Computed values

compound, space group, theory, result, expt.
TaMoCN, Pmm2, r2SCAN+rVV10, density 11.94 g/cm³; energy above competing phases 19 meV/atom; cohesive energy 7.50 eV/atom; states at Fermi level 0.08 per eV per atom, -
NaBaInAs₂, I-4m2, r2SCAN+rVV10, density 5.28 g/cm³; energy above competing phases 51 meV/atom; cohesive energy 3.26 eV/atom, -
Mg₂Zr₇Pt, P4/mmm, DFT (r2SCAN), density 6.59 g/cm³; cohesive energy 5.04 eV/atom; states at Fermi level 1.053 per eV per atom, -
ThNi8Si5, I4/mcm, DFT (r2SCAN), density 8.10 g/cm³; cohesive energy 5.39 eV/atom; states at Fermi level 0.572 per eV per atom, -
RhTe6Cl3, R-3c, r2SCAN+rVV10, density 5.78 g/cm³; energy above competing phases 40 meV/atom; cohesive energy 2.93 eV/atom, -
CuZn₂GaSe₄, Pmn2₁, r2SCAN+rVV10, density 5.47 g/cm³; cohesive energy 3.35 eV/atom, -
NbNiP, Pnma, DFT-PBE, density 7.73 g/cm³; energy above competing phases -38 meV/atom; cohesive energy 5.95 eV/atom; states at Fermi level 0.25 per eV per atom, -
Rb₂SiF₆, P-3m1, r2SCAN+rVV10, density 4.00 g/cm³; cohesive energy 4.78 eV/atom, Rb2SiF6 (Fm-3m): density 3.332 g/cm³
KAuSb, Cmcm, DFT (r2SCAN), density 5.63 g/cm³; energy above competing phases 28 meV/atom; cohesive energy 2.72 eV/atom, -
CsCoO₂, Pnma, r2SCAN+U, density 5.08 g/cm³; energy above competing phases 27 meV/atom, -
C₈H₆O₄S₂, P-1, r2SCAN+D4, density 1.72 g/cm³; energy above competing phases 179 meV/atom, -
NbPt, Pnma, DFT (r2SCAN), density 13.71 g/cm³; energy above competing phases 170 meV/atom; cohesive energy 6.60 eV/atom; states at Fermi level 0.82 per eV per atom, -
LiCuS, P4/nmm, DFT (r2SCAN), density 3.95 g/cm³; energy above competing phases 55 meV/atom; cohesive energy 3.62 eV/atom, -
Cu₂Be₃S₄, C2, DFT (r2SCAN), density 3.55 g/cm³; cohesive energy 4.22 eV/atom, -
Si₃N₄, P-43m, DFT (r2SCAN), density 3.38 g/cm³; energy above competing phases 257 meV/atom; cohesive energy 5.76 eV/atom, "Si3N4 (phase not stated): density 3.184 g/cm³; Si3N4 (α, P31c): cohesive energy 3993.2 kJ/mol"
Mg₄Rh₇P₆, Im-3m, DFT-PBE, density 6.76 g/cm³; energy above competing phases -46 meV/atom; cohesive energy 4.72 eV/atom; states at Fermi level 0.31 per eV per atom, -